crystal & case & method & remark & energy of the transition state relative to the neutral passivated site alone and a hole at the valence edge of 4H-SiC [eV] \\
\hline
Si dangling bond with mixed back-bonding (two C, one N) near nitrided-SiO2-covered 4H-SiC(11-20) & 0.6 Å into the 4H-SiC from interface 1, total charge +1, reaction: among the atoms of Si-H, a step that forms C-H & HISS & one path at one site in one model; a more direct path may be much lower; the same calculation in HSE06 missed its lab check & 2.03 \\